{"compound": "gaseous Hf(OMe)4(PMe3)", "system": "name: tetramethoxo(trimethylphosphine)hafnium", "method": "B2GP-PLYP-D3(BJ)//ωB97X-D3(BJ)", "remark": "not checked against measurements", "vertical IP [eV]": 8.49, "adiabatic ionization energy [eV]": 7.32}
{"compound": "the aqueous equilibrium [TeCl(OH)3(H2O)2] ⇌ [TeOCl(OH)2(H2O)]⁻ + H2O + H⁺", "method": "r2SCAN-D4/SMD//B3LYP-D4 with 12 explicit outer waters", "remark": "the same calculation in ωB97M-V/SMD missed its lab check; the method's mean absolute error on like measurements is 2.6 log units", "pKa (25 °C)": 3.6}
{"compound": "glassy InGaZnO4", "system": "O atom (bonded to 3 Ga; 3.34 Å from the defect) at interstitial H (charge -1; as a hydroxyl; nearest metals Ga at 2.6 Å, Ga at 2.7 Å, In at 2.9 Å, Ga at 3.0 Å and Ga at 3.4 Å)", "method": "LAK on r2SCAN geometries", "remark": "such values missed their lab check; a learned potential made the glass; metals trap two of the electrons, and in HSE06 such forms are almost never as stable as charge +1; includes a lasting rearrangement of the glass", "C_Q (e²qQ/h) of ¹⁷O [MHz]": 5.04}
{"compound": "Si2H6* → SiH3SiH2* + H* on Ir(111) with 2.5 nm⁻² of preadsorbed N,N'-dimethylacetamidinate", "system": "1.61 nm² cell, Me-amd: N,N'-dimethylacetamidinate", "method": "harmonic transition-state theory on RPBE//rev-vdW-DF2", "remark": "the saddle is mainly another motion than the bond's breaking; further bonds break past the saddle", "base-10 logarithm of the reaction probability per incident gas molecule at 300 °C, if not blocked by the layer": -13.1}
{"compound": "(101) TaAl3 surface", "space_group": "I4/mmm, No. 139", "system": "D022 structure, 17.5 Å slab, with a stepped cut in a cell of 5.04 × 7.40 Å at 73°, for the outermost Al atom", "method": "DFT-r2SCAN", "remark": "r2SCAN probably overstates the clean faces' magnetism", "Bader effective charge Q [e]": 0.04, "nearest-neighbor Al-Al distance [Å]": 2.694, "on-site magnetic moment m [Bohr magnetons]": 0.00}
{"compound": "theta-Al2O3", "space_group": "C2/m, No. 12", "system": "defect pair of a hydrogen interstitial defect and silicon at the aluminum position (H_i–Si_Al), charge +1, spin 1/2, on the Al site with 4 O at a mean 1.77 Å, about C1 symmetry, nucleus: O with 1 Si at 1.66 Å and 2 Al at 1.91 to 1.96 Å, 2.16 Å from the atom with the most spin", "method": "r2SCAN on HSE06 geometries", "remark": "this charge is never the stable one; in a test radical the isotropic part was over 25% off the all-electron value", "¹⁷O isotropic hyperfine coupling constant [MHz]": -56.8, "uniaxial hyperfine constant b of the oxygen-17 nucleus (A∥ = a + 2b) [MHz]": -10.4}
{"compound": "isolated slab with 8 metal-atom layers built from bulk P42/nmc ZrO2 in the (112) orientation", "system": "indexed on a 3.6 × 3.6 × 5.2 Å cell, with 1 HF taken up on each face per 37 Å² cell", "method": "r2SCAN+rVV10", "remark": "not checked against measurements; it may have no barrier to the lower form; only metastable", "ΔE above the lowest-energy configuration found for the same film [meV per cation]": 29}
{"compound": "α-cristobalite SiO2(101) with 4.9 single silanols per nm²", "system": "reaction O-In(acac)2* + H2O → O-In(OH)(acac)* + Hacac (co-reactant's ligand exchange; following O-H* + In(acac)3 → O-In(acac)2* + Hacac; the grafted In is bonded to one O and one OH of the surface), 1.63 nm² cell", "method": "HSE06-D3(BJ)//r2SCAN+rVV10", "slab LUMO energy relative to vacuum after the reaction step (any gaseous product removed) [eV]": -2.30}